With r2SCAN+rVV10, we obtain for GaCa6Sb2 (space group P-62m) a magnetization M of 0.1 μB/atom. With HSE06, we obtain for C8H9NO9Zn (space group P-1) a computed direct band gap of 3.70 eV and a computed energy gap including spin-orbit interaction of 3.68 eV. Calculations on Ca5PoSe4 (space group I4/m) with r2SCAN+rVV10 yield a number of electrons in occupied 6p states per Po atom of 5.4, a barycentre of the filled part of the Po 6p band referenced to the valence band edge E_v of -1.25 eV, a number of electrons in occupied 4p states per Se atom of 5.4 and a barycentre of the filled part of the Se 4p band referenced to the valence band edge E_v of -1.80 eV. Calculations on V2Sc2MgO8 (space group C2) with r2SCAN+U yield a Curie temp. of 9.1 K, a magnetic ordering temperature in the mean-field approximation of 21 K, a Weiss constant θ of 21 K, a width of the magnon spectrum of 20 meV, a magnon stiffness of 12 meV Å² and an exchange stiffness parameter of 0.06 pJ/m. Calculations on CuRh3La2Ge4 (space group P-4m2) with r2SCAN yield an electric field gradient V_zz at La of 4.85 ×10²¹ V/m², an asymmetry parameter η of the La EFG tensor of 0.57, a La quadrupolar coupling magnitude of 24.2 MHz, a La NQR frequency ν_NQR (highest line) of 5.00 MHz, an electric field gradient V_zz at Cu of 2.11 ×10²¹ V/m² and an asymmetry parameter η of the Cu EFG tensor of 0.00. With r2SCAN+rVV10, we obtain for GaK2CsBr4 (space group Cmcm) a volume per atom of 37 Å3/atom. With r2SCAN+rVV10, we obtain for CuAc2RbS4 (space group Cmcm) a Cu quadrupolar coupling magnitude of 4.53 MHz, a Cu NQR frequency ν_NQR (highest line) of 2.35 MHz, an electric field gradient V_zz at Ac of 3.11 ×10²¹ V/m² and an asymmetry parameter η of the Ac EFG tensor of 0.18. Calculations on BaIr2GaB (space group I4mm) with r2SCAN yield a DOS at E_F with SOC of 0.13 per eV per atom. With r2SCAN, we obtain for Ga3Rh4MgCa2 (space group P-4m2) a Re(ε) at 633 nm of -6.8 and an Im(ε) at 633 nm of 19. With r2SCAN, we obtain for In2AgLa3 (space group P4/mmm) an average volume of lanthanum atoms by Bader partitioning of 26.0 Å³, an average volume of silver atoms by Bader partitioning of 30.2 Å³ and an average volume of indium atoms by Bader partitioning of 35.4 Å³. Calculations on Ga2PdLa2 (space group C2/m) with r2SCAN yield a CIE 1976 lightness of 81, a CIELAB red-green coordinate a* of -2, a b* coordinate in CIELAB colour space of 1 and a CIELAB chroma C* of 3. Calculations on Al8NbHf3 (space group R3m) with r2SCAN yield an unscreened free-electron (Drude) plasma energy of 3.26 eV, a lowest plasmon energy of 17.20 eV, a solar-weighted absorptance of an optically thick sample of 43 %, a daylight transmittance of a 10 nm film of 16 %, a width of the hyperbolic region of 0.00 eV and a mean interband ε″ (800–2500 nm) of 36. Calculations on KFe2S2 (space group I4/mmm) with r2SCAN yield an energy offset ΔE to the next same-spin valence band of 0.68 eV. Calculations on IrBaTl2O6 (space group Pmn21) with r2SCAN yield an average volume of thallium atoms by Bader partitioning of 19.0 Å³, an average volume of barium atoms by Bader partitioning of 23.7 Å³, an average volume of iridium atoms by Bader partitioning of 11.5 Å³ and an average volume of oxygen atoms by Bader partitioning of 12.6 Å³. Calculations on BeCdTe2 (space group Pmc21) with r2SCAN+rVV10 yield a second-order elastic constant C11 of 78.0 GPa, a second-order elastic constant C12 of 35.0 GPa, a second-order elastic constant C13 of 25.4 GPa, a second-order elastic constant C22 of 87.6 GPa, a second-order elastic constant C23 of 32.4 GPa and a second-order elastic constant C33 of 102 GPa. Calculations on GaPt5Fe4 (space group P4/mmm) with r2SCAN yield a N(E_F) of 0.51 per eV per atom. With r2SCAN, we obtain for InIr4Ti5 (space group P4/mmm) a magnetization of 0.012 T and a P(E_F) of 6 %. Calculations on InLa2F2 (space group I4/mmm) with r2SCAN yield a wavelength of the reflectance dip of 670 nm and a reflectance at the dip minimum of 30 %. Calculations on Ac2AlVO6 (space group C2/m) with r2SCAN+U yield a number of electrons in occupied 3p states per Al atom of 0.6, a barycentre of the filled part of the Al 3p band referenced to the valence band edge E_v of -5.52 eV, a number of electrons in occupied 6d states per Ac atom of 1.0, a barycentre of the filled part of the Ac 6d band referenced to the valence band edge E_v of -4.37 eV, a number of electrons in occupied 5f states per Ac atom of 0.4 and a barycentre of the filled part of the Ac 5f band referenced to the valence band edge E_v of -3.91 eV. Calculations on C19H17NS2 (space group P-1) with r2SCAN+SOC yield an electronic band gap at the r2SCAN+SOC level of 3.22 eV. With r2SCAN, we obtain for InNb5 (space group Cmmm) a compression modulus of 163 GPa. With r2SCAN, we obtain for SnCuCoTi (space group F-43m) a magnetization M of 0.0 μB/atom. With r2SCAN, we obtain for NbTaO5 (space group Pnma) a volume per atom of 18 Å3/atom. With r2SCAN+rVV10, we obtain for Na2KBS3 (space group Pmmn) an effective mass of holes in the a direction of 0.77 m0, a hole effective mass along the c axis of 0.98 m0 and a hole effective mass along b of 6.2 m0.